| Crystal | Case | Theory | Remark | Mean Cl-Ir ICOHP (added Cl bonded to 1 Ir) [eV] | Mean Cl-Ir bond order ICOBI (added Cl bonded to 1 Ir) |
|---|---|---|---|---|---|
| Ir(111), with a quarter layer of O in fcc hollows (2×2), after adsorbing 3.9 Cl per nm² | 1.02 nm² supercell | r2SCAN+rVV10 | from a provisional projection | -3.48 | 0.52 |